Crystal & Symmetry & Functional & Result \\
\hline
InLi7O4 & C2/m & DFT-PBE & density 2.393 g/cm³; mean distance to the nearest neighbour 1.867 Å; lattice constant a 7.073 Å; lattice constant b 5.972 Å; lattice constant c 7.472 Å; β of the conventional cell 90.09 ° \\
Al2SbAs & P-4m2 & DFT-PBE & density 3.885 g/cm³; mean distance to the nearest neighbour 2.560 Å; lattice constant a 4.230 Å; lattice constant c 5.986 Å; mean distance from the Al site to its 4 nearest neighbours 2.593 Å \\